compound  functional  remark  thermochemical reaction threshold ΔE(0 K) [eV]
gas-phase dissociative electron attachment e⁻ + Pt(MeCp)Me → Pt(MeCp)⁻ (rearranged) + CH3  ωB97M-V//ωB97X-D3(BJ)  not checked against measurements; a ground state's spin is unsure  1.46
gas-phase ion-pair formation e⁻ + Si(nPr)F2 → SiF2⁻ + nPr⁺ (rearranged) + e⁻  ωB97M-V//ωB97X-D3(BJ)  not checked against measurements  8.35